Relaxed structures from a DFT study of Zr on Si's site at the 90° Shockley partial in Si (Fd-3m)

They can include metastable forms and reference structures, such as a clean host or a free molecule. Learned potentials proposed many of the starting structures, and made any amorphous part.

The defect in the dipole's cell (Si575Zr, charge -2), relaxed in r2SCAN:
576
Lattice="18.8433 -18.9121 -0.0004 21.0148 18.9121 -0.0003 0 0 15.3992" pbc="T T T"
Si 16.565 -15.353 0.036
Si 16.463 -12.994 0.015
Si 23.089 -12.991 0.037
Si 18.676 -12.205 0.021
Si 25.259 -12.151 0.04
Si 11.929 -9.864 0.01
Si 25.23 -9.817 0.001
Si 7.476 -6.669 0.034
Si 9.704 -5.797 0.033
Si 31.828 -2.918 0.025
Si 35.743 0.4 0.044
Si 35.372 2.753 0.026
Si 30.735 3.357 0.013
Si 30.721 5.774 0.014
Si 32.951 6.649 0.015
Si 26.23 6.657 0.003
Si 26.256 9.04 0.011
Si 28.496 9.843 0.018
Si 21.757 12.204 0.011
Si 23.973 12.992 0.029
Si 17.257 15.349 0.014
Si 19.435 16.156 0.033
Si 21.015 -16.154 0.067
Si 9.695 -3.38 0.056
Si 5.075 -2.754 0.081
Si 37.987 -0.394 0.064
Si 2.499 0.4 0.127
Si 8.649 2.901 0.125
Si 4.346 3.568 0.083
Si 23.88 15.352 0.055
Si 31.473 -0.621 0.198
Si 4.751 -0.396 0.222
Si 9.092 0.621 0.521
Si 29.401 -0.466 1.386
Si 11.355 0.632 1.427
Si 15.729 -0.396 1.714
Si 13.143 -3.479 1.825
Si 15.44 -2.744 1.833
Si 22.435 -0.393 1.841
Si 17.986 0.393 1.799
Si 18.279 2.742 1.838
Si 11.773 2.914 1.789
Si 13.985 3.605 1.815
Si 13.106 -13.021 1.941
Si 15.328 -12.211 1.936
Si 15.298 -9.842 1.913
Si 21.954 -9.839 1.923
Si 28.521 -9.78 1.885
Si 17.527 -9.057 1.912
Si 10.814 -9.038 1.939
Si 24.15 -9.023 1.922
Si 17.557 -6.694 1.881
Si 24.174 -6.677 1.897
Si 30.721 -6.73 1.898
Si 10.825 -6.632 1.946
Si 32.928 -5.986 1.92
Si 13.081 -5.861 1.873
Si 19.789 -5.903 1.886
Si 26.382 -5.887 1.88
Si 32.895 -3.666 1.949
Si 19.896 -3.544 1.858
Si 26.458 -3.543 1.879
Si 35.024 -2.767 1.947
Si 22.132 -2.742 1.872
Si 28.662 -2.735 1.888
Si 24.721 0.354 1.879
Si 31.992 2.644 1.942
Si 25.001 2.708 1.893
Si 27.318 3.412 1.926
Si 20.518 3.543 1.865
Si 34.2 3.52 1.947
Si 27.351 5.808 1.916
Si 14.048 5.946 1.855
Si 20.629 5.903 1.883
Si 29.603 6.607 1.938
Si 16.257 6.706 1.866
Si 22.866 6.689 1.901
Si 9.688 6.814 1.871
Si 16.281 9.049 1.888
Si 29.611 9.013 1.94
Si 22.899 9.053 1.918
Si 25.132 9.837 1.933
Si 11.896 9.855 1.887
Si 18.479 9.85 1.903
Si 18.446 12.203 1.921
Si 20.645 12.997 1.937
Si 17.707 -16.144 1.968
Si 19.902 -15.35 1.984
Si 19.795 -12.993 1.952
Si 21.991 -12.194 1.956
Si 6.32 -5.895 1.963
Si 6.249 -3.521 1.997
Si 8.468 -2.653 2.015
Si 1.441 -0.401 2.042
Si 34.757 -0.406 1.996
Si 32.524 0.311 2.047
Si 39.06 0.41 1.993
Si 5.444 2.769 2.02
Si 7.57 3.667 2.036
Si 7.511 6.001 1.972
Si 25.108 12.209 1.952
Si 20.549 15.353 1.958
Si 22.745 16.148 1.982
Si 5.813 0.42 2.178
Si 8.09 -0.314 2.376
Si 12.364 -0.306 3.424
Si 14.653 0.407 3.608
Si 12.02 -2.65 3.74
Si 19.08 -0.403 3.724
Si 14.99 2.752 3.731
Si 10.772 3.765 3.739
Si 18.637 -9.85 3.842
Si 20.848 -9.061 3.844
Si 14.174 -9.049 3.835
Si 27.425 -9.021 3.813
Si 14.198 -6.67 3.803
Si 20.871 -6.709 3.816
Si 27.423 -6.697 3.813
Si 29.622 -5.959 3.817
Si 16.45 -5.903 3.801
Si 23.079 -5.915 3.82
Si 23.17 -3.577 3.8
Si 29.663 -3.628 3.82
Si 16.547 -3.54 3.764
Si 18.807 -2.754 3.778
Si 25.371 -2.792 3.804
Si 25.807 -0.509 3.784
Zr 28.586 -0.174 3.845
Si 21.34 0.396 3.757
Si 28.5 2.574 3.835
Si 21.613 2.748 3.784
Si 17.213 3.541 3.761
Si 23.882 3.523 3.801
Si 17.32 5.898 3.791
Si 23.977 5.889 3.82
Si 10.779 6.072 3.783
Si 26.236 6.647 3.834
Si 19.537 6.696 3.807
Si 12.993 6.761 3.783
Si 12.994 9.086 3.805
Si 19.571 9.055 3.828
Si 15.202 9.831 3.819
Si 21.788 9.845 3.842
Si 15.178 12.158 3.839
Si 17.353 12.994 3.85
Si 21.016 -16.152 3.919
Si 16.568 -15.351 3.89
Si 16.465 -12.993 3.867
Si 23.09 -12.987 3.888
Si 18.676 -12.207 3.872
Si 25.26 -12.146 3.89
Si 11.939 -9.851 3.861
Si 25.231 -9.81 3.852
Si 7.475 -6.669 3.883
Si 9.704 -5.798 3.883
Si 9.694 -3.38 3.906
Si 5.074 -2.753 3.932
Si 31.832 -2.85 3.854
Si 31.364 -0.547 3.896
Si 38.027 -0.39 3.925
Si 35.802 0.41 3.911
Si 35.378 2.756 3.882
Si 30.779 3.39 3.861
Si 4.347 3.57 3.934
Si 30.751 5.793 3.859
Si 32.969 6.668 3.865
Si 26.259 9.033 3.851
Si 28.496 9.843 3.865
Si 21.757 12.205 3.862
Si 23.972 12.993 3.878
Si 17.271 15.345 3.871
Si 23.878 15.353 3.907
Si 19.445 16.156 3.888
Si 2.498 0.402 3.987
Si 8.648 2.901 3.974
Si 4.75 -0.395 4.077
Si 9.09 0.621 4.37
Si 11.354 0.632 5.277
Si 15.732 -0.396 5.556
Si 17.991 0.392 5.631
Si 11.773 2.914 5.638
Si 28.52 -9.781 5.731
Si 17.555 -6.695 5.732
Si 30.721 -6.734 5.735
Si 13.081 -5.861 5.723
Si 19.786 -5.905 5.736
Si 26.379 -5.891 5.745
Si 13.143 -3.479 5.674
Si 19.892 -3.545 5.71
Si 26.451 -3.546 5.735
Si 15.441 -2.744 5.681
Si 22.126 -2.742 5.718
Si 22.41 -0.391 5.689
Si 24.682 0.36 5.665
Si 18.281 2.741 5.682
Si 24.992 2.712 5.715
Si 27.305 3.434 5.718
Si 20.519 3.542 5.704
Si 13.986 3.605 5.662
Si 14.049 5.945 5.7
Si 20.631 5.902 5.728
Si 16.257 6.706 5.72
Si 22.867 6.688 5.741
Si 9.688 6.813 5.719
Si 16.28 9.05 5.746
Si 11.896 9.853 5.729
Si 17.706 -16.145 5.824
Si 19.901 -15.351 5.837
Si 13.104 -13.024 5.793
Si 19.794 -12.994 5.804
Si 15.326 -12.214 5.789
Si 21.99 -12.196 5.808
Si 15.297 -9.844 5.764
Si 21.952 -9.841 5.774
Si 17.526 -9.058 5.763
Si 10.814 -9.038 5.788
Si 24.148 -9.025 5.775
Si 24.171 -6.679 5.751
Si 10.825 -6.632 5.796
Si 32.924 -5.982 5.756
Si 6.321 -5.896 5.813
Si 32.888 -3.659 5.765
Si 6.249 -3.521 5.847
Si 35.02 -2.767 5.793
Si 28.659 -2.749 5.752
Si 34.741 -0.408 5.814
Si 32.5 0.299 5.775
Si 31.986 2.639 5.793
Si 34.195 3.516 5.808
Si 27.344 5.822 5.756
Si 7.511 6 5.821
Si 29.601 6.608 5.776
Si 29.61 9.014 5.787
Si 22.9 9.052 5.763
Si 25.133 9.836 5.774
Si 18.479 9.851 5.755
Si 18.445 12.205 5.777
Si 25.109 12.208 5.798
Si 20.644 12.998 5.79
Si 20.547 15.354 5.816
Si 22.743 16.148 5.837
Si 8.468 -2.653 5.866
Si 1.438 -0.401 5.906
Si 39.056 0.409 5.87
Si 5.444 2.769 5.871
Si 7.57 3.667 5.886
Si 5.813 0.42 6.032
Si 8.09 -0.314 6.227
Si 29.413 -0.49 6.278
Si 12.37 -0.305 7.273
Si 14.66 0.408 7.455
Si 16.54 -3.545 7.614
Si 23.19 -3.534 7.649
Si 18.799 -2.757 7.627
Si 12.022 -2.649 7.59
Si 31.402 -0.626 7.627
Si 19.055 -0.404 7.568
Si 25.676 -0.394 7.645
Si 21.301 0.4 7.593
Si 21.604 2.75 7.627
Si 14.992 2.754 7.58
Si 17.217 3.537 7.609
Si 23.873 3.527 7.632
Si 10.774 3.766 7.588
Si 17.323 5.893 7.64
Si 10.78 6.072 7.631
Si 12.996 6.758 7.629
Si 12.996 9.081 7.648
Si 16.56 -15.357 7.744
Si 16.46 -12.997 7.719
Si 23.088 -12.993 7.739
Si 18.673 -12.207 7.723
Si 25.258 -12.154 7.741
Si 11.927 -9.868 7.711
Si 18.638 -9.847 7.693
Si 25.227 -9.82 7.703
Si 14.164 -9.06 7.685
Si 20.851 -9.052 7.694
Si 27.422 -9.039 7.663
Si 7.476 -6.669 7.732
Si 14.192 -6.678 7.653
Si 20.878 -6.695 7.666
Si 27.419 -6.72 7.665
Si 29.625 -6.001 7.666
Si 16.443 -5.909 7.651
Si 23.09 -5.889 7.671
Si 9.705 -5.797 7.732
Si 29.636 -3.685 7.676
Si 31.811 -2.919 7.688
Si 25.409 -2.743 7.661
Si 28.36 2.662 7.698
Si 35.366 2.747 7.737
Si 30.718 3.348 7.703
Si 30.713 5.767 7.703
Si 23.972 5.893 7.662
Si 32.945 6.643 7.714
Si 19.539 6.694 7.654
Si 26.228 6.663 7.673
Si 26.255 9.044 7.697
Si 19.572 9.053 7.678
Si 15.197 9.846 7.671
Si 21.789 9.843 7.69
Si 28.496 9.843 7.713
Si 15.163 12.181 7.693
Si 21.757 12.203 7.713
Si 17.343 13.001 7.702
Si 23.973 12.991 7.726
Si 17.253 15.353 7.728
Si 19.431 16.157 7.742
Si 21.015 -16.155 7.771
Si 9.696 -3.379 7.756
Si 5.074 -2.754 7.783
Si 37.971 -0.395 7.783
Si 27.92 0.335 7.834
Si 2.498 0.399 7.846
Si 35.719 0.393 7.776
Si 8.65 2.9 7.823
Si 4.346 3.567 7.785
Si 23.879 15.352 7.757
Si 4.751 -0.396 7.931
Si 9.095 0.621 8.219
Si 11.359 0.632 9.126
Si 15.731 -0.396 9.409
Si 13.143 -3.479 9.524
Si 15.44 -2.744 9.532
Si 22.339 -0.387 9.534
Si 17.99 0.392 9.488
Si 24.571 0.409 9.538
Si 18.28 2.741 9.533
Si 11.776 2.915 9.487
Si 13.988 3.606 9.513
Si 13.082 -13.048 9.641
Si 15.309 -12.228 9.637
Si 15.288 -9.855 9.613
Si 21.945 -9.848 9.623
Si 28.52 -9.79 9.583
Si 17.519 -9.065 9.612
Si 10.812 -9.04 9.638
Si 24.139 -9.037 9.623
Si 30.727 -6.767 9.581
Si 17.55 -6.701 9.581
Si 24.157 -6.695 9.599
Si 10.825 -6.633 9.646
Si 32.908 -5.96 9.62
Si 13.08 -5.862 9.573
Si 19.781 -5.908 9.585
Si 26.358 -5.918 9.588
Si 26.432 -3.581 9.582
Si 32.852 -3.625 9.647
Si 19.885 -3.549 9.558
Si 28.625 -2.825 9.604
Si 22.117 -2.742 9.569
Si 34.989 -2.745 9.645
Si 31.921 2.629 9.637
Si 24.947 2.75 9.577
Si 20.519 3.542 9.554
Si 27.245 3.51 9.6
Si 14.049 5.948 9.551
Si 20.63 5.902 9.578
Si 27.322 5.876 9.614
Si 29.594 6.608 9.63
Si 16.259 6.705 9.566
Si 22.866 6.688 9.59
Si 9.688 6.806 9.569
Si 16.28 9.049 9.59
Si 29.609 9.015 9.638
Si 22.9 9.052 9.612
Si 11.901 9.828 9.576
Si 25.131 9.84 9.624
Si 18.479 9.851 9.604
Si 18.441 12.205 9.625
Si 25.109 12.21 9.648
Si 20.642 12.996 9.639
Si 17.7 -16.15 9.673
Si 19.896 -15.355 9.687
Si 19.789 -12.999 9.653
Si 21.985 -12.202 9.657
Si 6.322 -5.896 9.662
Si 6.251 -3.522 9.697
Si 8.47 -2.653 9.715
Si 29.005 -0.518 9.713
Si 34.57 -0.4 9.666
Si 32.209 0.254 9.695
Si 39.028 0.401 9.716
Si 5.445 2.766 9.72
Si 34.157 3.486 9.651
Si 7.571 3.664 9.736
Si 7.511 5.996 9.671
Si 20.544 15.353 9.664
Si 22.741 16.145 9.686
Si 1.421 -0.406 9.755
Si 5.819 0.419 9.881
Si 8.095 -0.314 10.076
Si 12.37 -0.304 11.124
Si 14.66 0.409 11.308
Si 12.022 -2.649 11.44
Si 19.052 -0.403 11.431
Si 27.77 0.343 11.434
Si 14.993 2.755 11.431
Si 10.775 3.764 11.438
Si 18.634 -9.851 11.542
Si 14.161 -9.063 11.534
Si 20.847 -9.056 11.543
Si 27.417 -9.048 11.512
Si 14.191 -6.68 11.503
Si 20.873 -6.699 11.516
Si 27.413 -6.731 11.509
Si 29.63 -6.056 11.509
Si 16.443 -5.91 11.501
Si 23.083 -5.895 11.519
Si 29.625 -3.76 11.498
Si 16.541 -3.545 11.465
Si 23.179 -3.542 11.5
Si 18.801 -2.757 11.48
Si 25.394 -2.753 11.499
Si 25.565 -0.397 11.481
Si 21.297 0.405 11.469
Si 28.329 2.654 11.521
Si 21.594 2.756 11.487
Si 17.219 3.537 11.461
Si 23.855 3.545 11.505
Si 17.323 5.894 11.49
Si 23.964 5.907 11.522
Si 10.78 6.07 11.482
Si 19.541 6.692 11.507
Si 26.215 6.688 11.538
Si 12.996 6.758 11.484
Si 12.994 9.081 11.506
Si 19.572 9.051 11.527
Si 15.198 9.839 11.516
Si 21.79 9.839 11.541
Si 15.164 12.172 11.534
Si 17.339 13.005 11.548
Si 21.015 -16.157 11.618
Si 16.55 -15.361 11.588
Si 16.454 -13.002 11.566
Si 23.086 -12.995 11.588
Si 18.668 -12.211 11.571
Si 25.256 -12.158 11.59
Si 11.923 -9.872 11.56
Si 25.223 -9.826 11.551
Si 7.476 -6.668 11.583
Si 9.705 -5.797 11.582
Si 9.697 -3.379 11.606
Si 31.742 -2.855 11.565
Si 5.075 -2.755 11.631
Si 37.929 -0.399 11.622
Si 35.657 0.383 11.602
Si 35.353 2.743 11.579
Si 30.695 3.337 11.56
Si 4.346 3.565 11.633
Si 30.703 5.761 11.561
Si 32.938 6.637 11.564
Si 26.25 9.06 11.554
Si 28.495 9.845 11.565
Si 21.758 12.201 11.561
Si 23.974 12.988 11.578
Si 23.88 15.349 11.606
Si 17.245 15.359 11.566
Si 19.424 16.157 11.586
Si 31.154 -0.575 11.678
Si 2.5 0.398 11.685
Si 8.65 2.9 11.674
Si 4.752 -0.397 11.776
Si 9.097 0.621 12.07
Si 11.359 0.632 12.977
Si 29.006 -0.563 13.121
Si 15.73 -0.396 13.263
Si 17.988 0.392 13.348
Si 11.775 2.915 13.339
Si 28.52 -9.788 13.433
Si 30.724 -6.757 13.448
Si 17.552 -6.699 13.432
Si 24.161 -6.691 13.446
Si 13.08 -5.862 13.423
Si 19.783 -5.906 13.437
Si 26.365 -5.916 13.433
Si 26.433 -3.578 13.422
Si 13.143 -3.479 13.374
Si 19.888 -3.547 13.412
Si 28.643 -2.86 13.403
Si 15.44 -2.744 13.382
Si 22.121 -2.741 13.425
Si 22.351 -0.387 13.411
Si 24.589 0.408 13.429
Si 18.28 2.741 13.389
Si 24.951 2.75 13.434
Si 20.518 3.542 13.418
Si 27.249 3.504 13.444
Si 13.988 3.607 13.364
Si 14.049 5.948 13.405
Si 20.63 5.902 13.434
Si 16.259 6.705 13.417
Si 9.688 6.807 13.42
Si 16.28 9.049 13.439
Si 11.899 9.835 13.438
Si 17.701 -16.149 13.516
Si 19.897 -15.354 13.533
Si 13.089 -13.037 13.49
Si 19.79 -12.998 13.501
Si 15.315 -12.222 13.486
Si 21.986 -12.2 13.506
Si 15.291 -9.851 13.463
Si 21.947 -9.846 13.473
Si 17.521 -9.063 13.462
Si 10.812 -9.039 13.488
Si 24.141 -9.035 13.472
Si 10.825 -6.633 13.495
Si 32.914 -5.97 13.456
Si 6.321 -5.896 13.513
Si 32.858 -3.641 13.466
Si 6.251 -3.522 13.546
Si 34.994 -2.758 13.495
Si 39.033 0.403 13.538
Si 31.946 2.637 13.494
Si 34.172 3.502 13.499
Si 27.324 5.873 13.46
Si 7.511 5.996 13.521
Si 29.594 6.61 13.485
Si 22.866 6.688 13.455
Si 29.609 9.016 13.49
Si 22.9 9.052 13.469
Si 25.131 9.839 13.486
Si 18.478 9.851 13.452
Si 18.442 12.206 13.47
Si 25.109 12.209 13.503
Si 20.643 12.996 13.486
Si 20.545 15.353 13.507
Si 22.742 16.145 13.531
Si 8.47 -2.654 13.565
Si 1.424 -0.405 13.589
Si 34.617 -0.409 13.553
Si 32.309 0.275 13.56
Si 5.445 2.767 13.569
Si 7.571 3.664 13.585
Si 5.818 0.419 13.727
Si 8.094 -0.314 13.925
Si 12.368 -0.305 14.975
Si 28.037 0.319 15.098
Si 14.657 0.408 15.16
Si 16.541 -3.544 15.315
Si 23.202 -3.53 15.35
Si 18.8 -2.756 15.332
Si 25.425 -2.737 15.344
Si 12.021 -2.649 15.29
Si 19.058 -0.403 15.289
Si 25.747 -0.393 15.296
Si 21.307 0.399 15.338
Si 21.606 2.749 15.346
Si 28.386 2.657 15.339
Si 14.991 2.754 15.282
Si 17.215 3.538 15.313
Si 10.773 3.766 15.289
Si 17.322 5.895 15.34
Si 10.779 6.072 15.334
Si 12.995 6.76 15.337
Si 18.64 -9.845 15.391
Si 14.166 -9.057 15.384
Si 20.854 -9.049 15.393
Si 27.425 -9.034 15.361
Si 14.193 -6.676 15.352
Si 20.883 -6.692 15.365
Si 27.425 -6.714 15.359
Si 29.629 -5.986 15.366
Si 16.445 -5.908 15.351
Si 23.096 -5.885 15.368
Si 29.647 -3.665 15.368
Si 23.876 3.525 15.377
Si 23.973 5.891 15.381
Si 19.538 6.695 15.358
Si 12.994 9.084 15.362
Si 19.571 9.053 15.376
Si 15.198 9.842 15.365
Si 21.788 9.844 15.393
Si 15.167 12.175 15.382
Si 17.346 12.998 15.397
